First-principles data

[vdW-DF3-opt2] potassium cadmium trichloride (R-3m): density = 2.86 g/cm³, ΔE vs. competing phases = 88 meV atom⁻¹ [lab value: KCdCl3 (E24, Pnma): density 3.33 g/cm³]